Calculated properties

Task: estimate the SevenNet-l3i5 (machine-learned potential) result for BaGe7As3P9 (P1).
Answer: transverse sound velocity v_t of the polycrystalline aggregate 2.052 km/s and Debye temperature Θ_D from the average sound velocity 238.7 K

Task: estimate the PET-OMat-S (machine-learned potential) result for intermetallic Ni5Pt3Sn8 (No. 12).
Answer: transverse sound velocity v_t of the polycrystalline aggregate 1.910 km/s and Debye temperature Θ_D from the average sound velocity 240.5 K